Calculated properties

Task: estimate the r²SCAN on HSE06 geometries result for the Al–Ti complex (Al(Zr)–Ti(Hf)) in hafnium zirconate (space group Pc, No. 7) (polar orthorhombic phase, Hf and Zr in alternate (001) planes, charge -2, spin 1/2, about C1 symmetry, nucleus: Zr with 7 O at 2.05 to 2.23 Å, 3.4 Å from the atom with the most spin) (remark: hardly checked against measurements for such a metal; the isotropic part is numerically unsure by about 3 MHz; the isotropic part lacks core polarization; in a test radical the isotropic part was over 25% off the all-electron value).
Answer: ⁹¹Zr isotropic hyperfine coupling constant -5.66 MHz

Task: estimate the RPBE//rev-vdW-DF2 result for O3* dissociation to O2* + O* on PF3/Ir(111) with 2.9 PF3 species/nm² (A = 1.03 nm²) (remark: a stray imaginary mode, so a lower structure may lie near; an adsorbed state may be short-lived; it may split as it lands; no saddle, as the path falls straight to the products; the top lies below the separated reactants or products).
Answer: maximum energy along the proposed reaction path, relative to the adsorbed reactant -0.01 eV

Q: What does ωB97X-D3(BJ) give for the gas-phase reaction Hf(CH3O)(MeCp)2(CH3) + HOSiH2OSiH2OH → Hf(OSiH2OSiH2OH)(CH3O)(MeCp)2 + CH4 (second reactant: a molecular model of a pair of neighbouring silanols; surface modeled: silica)?
A: The H-O Mayer bond order (longer reacting bond in the second reactant) is 0.93.

Q: What does r²SCAN molecular dynamics give for one impact of a neutral 25 eV Ar atom on WS2 in the monolayer limit (normal impact, line of incidence missing the top S by 1.08 Å and the W 1.6 Å below the top by 1.12 Å, substrate at 0 K, z measured downward from the highest host atom, z < 0 above) (remark: one trajectory, not a mean)?
A: The projectile depth d(t = 67.4 fs) is -0.47 Å, the projectile depth d(t = 85.5 fs) is -1.11 Å, the projectile depth d(t = 100.3 fs) is -1.76 Å, the projectile depth d(t = 127 fs) is -3.06 Å and the projectile depth d(t = 140 fs) is -3.70 Å.

Q: What does r²SCAN give for pentatungsten trisilicide (space group I4/mcm, No. 140) (W5Si3-type, uniaxial tension along [001], other stress components relaxed) (remark: past the first instability in r2SCAN)?
A: The length of the most stretched W–W bond at 37.5% tensile strain is 3.394 Å, the length of the most stretched W–W bond at 40% tensile strain is 3.456 Å, the length of the most stretched W–W bond at 42.5% tensile strain is 3.518 Å and the length of the most stretched W–W bond at 45% tensile strain is 3.580 Å.

Q: What does r²SCAN give for an O vacancy near the interface of SiO2 on the polar faces of Al0.25Ga0.75N (2.7 Å into the amorphous SiO2 from interface 2, the N face, (000-1), of Al0.25Ga0.75N against SiO2, at a site bonded to 2 Si) (remark: one site in one model; a metastable level in HSE06; not converged with the cell's size; the same calculation in HSE06 missed its lab check)?
A: The (+1/0) charge transition level above the VBM of Al0.25Ga0.75N is 2.01 eV.

Q: What does harmonic transition-state theory on r²SCAN+rVV10//rev-vdW-DF2 give for the elementary step HCOOH* → HCOO* + H* on F-covered Rh(111) with 9.9 preadsorbed F atoms per nm² (A = 1.01 nm²) (remark: the same calculation in rev-vdW-DF2 missed its lab check on clean surfaces' barriers; the barrier may be too high, as the path starts above the reactants' lowest state; the slab's lower magnetic state isn't used)?
A: The log10 kf(200 °C) in s⁻¹ is -0.8, the log10 kf(300 °C) in s⁻¹ is 1.5, the log10 kf(400 °C) in s⁻¹ is 3.2 and the 300 °C reverse rate constant per site at unit coverages, log10(k/s⁻¹) is 5.2.

Task: estimate the r²SCAN+rVV10 result for Cl-covered Au(111) at a coverage of 10.3 Cl atoms/nm², starting from the clean surface (cell area 0.87 nm²) (remark: a rebuilt layer, which a real surface needn't reach).
Answer: back-bond scission count per cell 9

Q: What does r²SCAN+rVV10 give for a top Sc atom (originally bonded to 5 F) carrying 3 dmae (the surface has 3 F fewer; dmae = 2-dimethylaminoethoxide) on fivefold site of ScF3(100) (cell area 1.62 nm²) (remark: crowded by its periodic images; includes a rearrangement of the surface)?
A: The Bader atomic charge of Sc is 2.21 e, the total Bader charge of the ligands is -1.78 e, the displacement of the Sc atom away from the surface is 0.11 Å, the d_min(Sc–surface) is 2.02 Å and the number of surface bonds retained by the Sc atom is 3.

Q: What does BEEF-vdW on rev-vdW-DF2 geometries give for an ordered monolayer of the amine C6H7N (R-NH2 → RNH2*, R = phenyl) on bare Cu(100) (5.26 molecules per nm², 2 per cell) (remark: not checked against measurements)?
A: The work function of the unfunctionalized surface is 4.74 eV.

Q: What does r²SCAN+rVV10 give for the band of the antisymmetric N-C stretch of CH3 bonded to N (mixed with the rock of CH3 bonded to N; 3 modes per cell) at the reacting site after the step Hf-O-H* + Zr(NMe2)4 → Hf-O-Zr(NMe2)3* + HNMe2 (earlier: HfCl4 binds at O-H and loses Cl as HCl, then H2O replaces the grafted group's Cl with OH, releasing HCl (three times)) on α-cristobalite SiO2(101) with 4.9 single silanols per nm² (1.6 nm² cell) (remark: the product may have lower forms)?
A: The average interatomic distance in the bonds that stretch is 1.451 Å, the Cartesian interatomic force constant along the bond is 20.1 eV/Å² and the portion of the band attributable to the stated motion is 77 %.

Task: estimate the G0W0@ωB97X-D3(BJ)//ωB97X-D3(BJ) result for gaseous Cu(NH3) (name: amminecopper) (remark: not checked against measurements).
Answer: EB of occupied level 7 (numbered from the HOMO, degenerate levels grouped) 18.0 eV and EB of occupied level 8 (numbered from the HOMO, degenerate levels grouped) 29.0 eV

Task: estimate the r²SCAN result for boron at the coincidence-lattice interface of copper (111) with the titanium-terminated (111) face of TiN (1 solute per 0.66 nm², 4:3 surface unit cell match, twist angle 30°, TiN strain -2.4% and -2.4%) (remark: not checked against measurements; an idealized interface, with no sites tried inside the TiN; the conductor would break within itself first).
Answer: free surface segregation energy, bulk Cu interstitial site → Cu fracture surface (negative when surface-bound) -0.36 eV

Task: estimate the HISS result for a Li substitutional in carbon (space group Fd-3m, No. 227) (net magnetization 1 μB (q = -2), 0 μB (q = -3)) (remark: an unsure charge correction).
Answer: offset ΔQ of the potential energy curve minima for charge states -2 and -3 0.40 amu^½ Å and max. atomic displacement, -2/-3 0.08 Å

Task: estimate the r²SCAN+rVV10 + harmonic transition-state theory on rescaled r²SCAN geometries and vibrations result for interstitial P (P(i)) diffusion in titanium monosilicide (space group Pnma, No. 62) (fastest diffusion direction [010], 1 bar P2, dilute limit assumed, compound formation neglected) (remark: not checked against measurements).
Answer: log₁₀ of the permeability Φ (atoms m⁻¹ s⁻¹) at 100 °C -29.1, log₁₀ of the permeability Φ (atoms m⁻¹ s⁻¹) at 400 °C -8.5 and log₁₀ of the permeability Φ (atoms m⁻¹ s⁻¹) at 800 °C 1.1

Task: estimate the r²SCAN result for amorphous In-Si oxide (In:Si = 14:1) (remark: a learned potential made the glass; this method missed its lab check).
Answer: density 6.66 g/cm³

Task: estimate the r²SCAN result for an O atom (bonded to 1 In and 2 Ga; 3.36 Å from the defect) at an O vacancy (charge 0; the missing O was bonded to 1 In and 2 Ga; nearest metals In at 1.3 Å, Ga at 1.8 Å, Ga at 2.4 Å, In at 3.3 Å and Zn at 3.5 Å) in amorphous indium gallium zinc oxide with an atomic ratio of In:Ga:Zn = 2:3:1 (remark: not checked against measurements; a learned potential made the glass; with the core hole its sign may differ).
Answer: initial-state ΔBE(O 1s) vs. the O mean in the defect-free film -0.45 eV and O 1s BE shift (initial state only, same atom, defective minus pristine) 0.32 eV

Task: estimate the r²SCAN+rVV10 result for the etch step (*N)2(*NH)Si(OH) + H2O(g) → (*N)2Si(OH)2···*NH2 (H2O adding across the Si-N back bond (to *NH), with a neighbouring group of the surface as the proton's relay) on a-Si3N4 surface at coverages of 4.3 nm⁻² for NH2 and 4.3 nm⁻² for NH (at the Si initially bonded to O (1.64 Å) and three N (1.71, 1.79 and 1.86 Å), 1.16 nm² cell) (remark: one patch of a glass that a learned potential made; one site of one small amorphous model; the surface is metastable, as it has a lower form).
Answer: highest occupied level of the slab relative to the vacuum level before reaction -4.70 eV and vacuum-aligned LUMO level of the starting slab -0.88 eV

Task: estimate the r²SCAN result for Re on Y's site in YAl3N4 (space group Cm) (an ordered alloy) (remark: the spin is unsure).
Answer: no. of unpaired electrons for defect charge +4 0.0, no. of unpaired electrons for defect charge +3 1, no. of unpaired electrons for defect charge +2 2, no. of unpaired electrons for defect charge +1 1, m_loc(Re), q = +3, PAW-sphere projection 0.74 Bohr magnetons and m_loc(Re), q = +2, PAW-sphere projection 1.36 Bohr magnetons

Task: estimate the r²SCAN+rVV10 result for antipolar orthorhombic (Pbca) HfO2 with Lu on 6.25% of the cation sites and compensating vacancies on 1.56% of the O sites (clamped to the polar phase's (111) plane at 0% biaxial strain, in its own lowest orientation, one quasi-random Hf30Lu2O63 cell) (remark: not checked against measurements).
Answer: relative energy with respect to the ferroelectric Pca2_1 film -15.3 meV per formula unit

Task: estimate the PBEsol on r²SCAN geometries result for Rh interstitial in a-GeSe (charge state -1, EF at midgap, averaged over the lowest-energy site of each cell) (remark: not checked against measurements; a learned potential made the glass; charge or spin leaves the guest in some cells; an electronic state is unsure).
Answer: formation energy in the Rh-rich limit (bulk Rh reference) -0.80 eV and solution energy with a gas-phase Rh atom as reference -7.48 eV

Q: What does harmonic transition-state theory on r²SCAN+rVV10//rev-vdW-DF2 give for the reaction Ru(Me-amd)2(CO)2* + O* → Ru(CH3NC(CH3)NCH2)(Me-amd)(CO)2* + OH* on Ru(0001) precovered with 5.0 O per nm² (1.59 nm² cell, Me-amd: N,N'-dimethylacetamidinate) (remark: the same calculation in rev-vdW-DF2 missed its lab check on clean surfaces' barriers; may be too fast, as any rise to the separated fragments isn't counted)?
A: The common logarithm of the rate constant of the forward reaction in s⁻¹ per site, at 200 °C and unit coverages is -2.4, the common logarithm of the rate constant of the forward reaction in s⁻¹ per site, at 300 °C and unit coverages is 0.2 and the common logarithm of the rate constant of the forward reaction in s⁻¹ per site, at 400 °C and unit coverages is 2.0.

Q: What does r²SCAN with half a core hole give for an O atom (neighbours Ga at 1.80 Å (which has 4 O), Ga at 1.83 Å (4 O)) in amorphous Ga-Zn oxide (Ga:Zn = 2:1) (defect-free, quenched sample 6, 1 eV broadening, energy scale calibrated to ZnO's measured peak) (remark: such values missed their lab check; a learned potential made the glass)?
A: The photon energy at which the O K-edge absorption cross section first reaches 0.25 Mb is 531.98 eV, the spectral centroid Ec of the oxygen K-edge absorption in the range 528 to 548 eV is 538.75 eV, the X-ray absorption peak energy Ep (O K edge, 1st of 2 peaks) is 534.3 eV and the photon energy of O K-edge absorption peak 2 of 2 is 536.8 eV.

Q: What does HSE06 ΔSCF on r²SCAN+rVV10 geometries give for a C atom (bonded to 3 H and N; one of 2 alike) of intact adsorbed SiMe3(NMe2) on amorphous Ta2O5 with 4.7 OH groups/nm² (adsorbed at a surface density of 0.79 × 10¹⁴ per cm²) (remark: its lab check passed, but had no case like this; one small patch, and a learned potential made the glass; the surface is metastable, as it has a lower form; at best metastable, as a reacted form is lower)?
A: The C 1s BE (vs. E_vac of the adsorbate-free surface, one-point calibration to experiment) is 289.84 eV.

Q: What does r²SCAN give for S transport along the coincidence interface of Cu(111) with SiO2(0001) (α-quartz, O-terminated) (near-coincidence 4:1 cell, rotated through 0°, SiO2 layer under 2.8% and 2.8% in-plane strain) (remark: this method missed its lab check; an idealized interface)?
A: The Ea along [-101], with any defect formation energy included is 1.13 eV and the Ea along [1-21], with any defect formation energy included is 1.13 eV.

Q: What does r²SCAN give for an O atom (bonded to 1 Ga and 3 Zn; 3.42 Å from the defect) at an O vacancy with one H 4.0 Å away (charge -1; as H on metal; the missing O was bonded to 1 Ga and 2 Zn; the metals nearest to the vacant site are Zn at 1.4 Å, Zn at 1.7 Å, Ga at 2.1 Å, Ga at 3.1 Å and Zn at 3.2 Å) in a-GaZnO (Ga:Zn = 1:2) (remark: not checked against measurements; a learned potential made the glass; metals trap two of the electrons, and in HSE06 such forms are almost never as stable as charge +1; without the cell's charged background, about 0.2 eV higher per unit of positive charge; with the core hole its sign may differ)?
A: The initial-state ΔBE(O 1s) vs. the O mean in the defect-free film is 0.42 eV and the O 1s BE shift (initial state only, same atom, defective minus pristine) is -0.25 eV.

Task: estimate the RPBE//rev-vdW-DF2 result for the reaction AlH3(N(CH3)3)* → AlH2(N(CH3)3)* + H* on Al-terminated Al3Ta(110) precovered with 8.6 CH3O per nm² (A = 1.4 nm²) (remark: the layer has a lower arrangement that the search missed; the surface itself rearranges; the layer rearranges into a higher form than its reference, and a lower one may exist; any barrier to entering the layer is left out; only an estimate, as no saddle converged).
Answer: apparent activation energy relative to the gas-phase reactant 1.55 eV

Task: estimate the PBEsol on HSE06 geometries result for Li on Ga's site next to S on N's site in wurtzite GaN (space group P63mc) (charge +1, spin 1, about Cs symmetry, nucleus: N with 3 Ga at 1.94 to 1.98 Å and 1 Li at 2.12 Å, with the most spin, mean of 2 alike).
Answer: ¹⁴N isotropic hyperfine coupling constant 6.95 MHz, nitrogen-14 anisotropic hyperfine parameter (A∥ − a)/2 10.9 MHz, ¹⁴N quadrupole coupling constant e²qQ/h 1.55 MHz and net spin within the atom's Voronoi cell 0.488 electrons

Q: What does one-shot HSE06 on r²SCAN+rVV10 orbitals and geometries give for an unsupported 6-cation-layer (111) slab cleaved from ferroelectric o-HfO2 (Pca21) (P ∥ c, 1 × (OH⁻ at +P, H⁺ at −P), 2 Y_Hf + 1 V_O per 45 Å² cell, dopants in the −P surface cation layer) (remark: not checked against measurements; includes a lasting rearrangement of the host)?
A: The ΔE_sol (host + bixbyite Y2O3 → doped host + monoclinic HfO2) is -0.465 eV per Y.

Q: What does r²SCAN+rVV10 give for a Ru dopant on a Sb site in stibnite diantimony trisulfide (4c Wyckoff site, 5 S neighbors, mean distance 2.70 Å) (remark: this charge state isn't settled)?
A: The nearest-neighbour Ru–S distance, charge state +2 is 2.18 Å, the ruthenium displacement from the lattice site in the +2 charge state is 0.50 Å, the nearest-neighbour Ru–S distance, charge state +1 is 2.23 Å, the ruthenium displacement from the lattice site in the +1 charge state is 0.39 Å, the nearest-neighbour Ru–S distance, charge state 0 is 2.26 Å and the ruthenium displacement from the lattice site in the 0 charge state is 0.31 Å.

Task: estimate the r²SCAN ΔSCF on r²SCAN+rVV10 geometries result for a C atom (bonded to H, C and S; one of 2 alike) of intact adsorbed thiophene on pristine monoclinic HfO2(-111) (adsorbed at a surface density of 0.76 × 10¹⁴ per cm²) (remark: its lab check passed, but had no case like this).
Answer: C 1s BE (vs. E_vac of the adsorbate-free surface, one-point calibration to experiment) 290.37 eV

Q: What does HSE06 give for Ir on In's site in bixbyite In2O3 (space group Ia-3) (charge +1, spin 1/2, on the In site with 6 O at a mean 2.18 Å, about Ci symmetry, nucleus: In with 6 O at 2.13 to 2.26 Å, 3.35 Å from the atom with the most spin, mean of 2 alike) (remark: the isotropic part lacks core polarization)?
A: The ¹¹⁵In isotropic hyperfine constant is -19.6 MHz and the axial hyperfine parameter b for indium-115 (with A∥ = a + 2b) is 0.32 MHz.